First-principles data

We ran RPBE on diffusion of the pair of substitutional Ru and a vacancy on Ni sites along the Σ5 (310)[001] symmetric tilt grain boundary in CsCl-type NiAl (remark: not checked against measurements) and found that its segregation energy relative to the same defect in bulk NiAl (negative = favourable) is -0.30 eV.